Within transition-state theory on rev-vdW-DF2//r2SCAN+rVV10 (no better than guessing on published processes), the initial uptake of MoCl5 after the inhibitor bis(dimethylamino)dimethylsilane (100 Pa; a layer with a one-molecule gap in each cell wherever it stays) on bare Pt(111) versus amorphous SiO2 with 4.1 OH per nm² (precursor at 10 Pa) (remark: this method missed its lab check on sticking probabilities; first steps on ideal surfaces, not a film's selectivity; one patch of a glass that a learned potential made; the slab has a lower form; this approach missed its lab check on selectivity; uptake on Pt(111) may be too high) is found to have a log10(R_Pt(111)/R_SiO2) for uptake at 250 °C of 6.9.